Computed values

When a (001)-oriented slab of Ti5O2 (thickness ≈ 8 Å, Zr substituted for the outermost Ti) is calculated with r2SCAN, the electron work function is 2.98 eV.

When lithium thiogallate (LiGaS2) [No. 122] is calculated with r2SCAN, the elastic constant C33 is 68.36 GPa, the elastic constant C44 is 36.92 GPa, the maximum zone-centre vibrational frequency of the computational cell is 381.7 cm-1, the Voigt-Reuss-Hill Poisson ratio ν_VRH is 0.292, the speed of sound (longitudinal, polycrystalline) is 5.259 km s⁻¹ and the transverse elastic wave velocity in the polycrystal is 2.852 km s⁻¹.

When lead replacing indium (PbIn) (site 3 of 3) in ScIn3Al4N8 [No. 156] (1/9 substitution) is calculated with r2SCAN, the cell length a is 3.316 Å, the unit cell dimension c is 21.70 Å, the average bond length at the dopant site (4 nearest neighbors) is 2.201 Å and the ΔV_atom/V_atom is 0.786 %.

When Pb substituting for Fe in Cs4KLiFe2F12 [R-3m] (1 in 4) is calculated with PBEsol+DMFT, the largest paramagnetic-state d-shell local moment at long times is 4.806 μB and the max. d-shell μ_inst is 4.824 μB.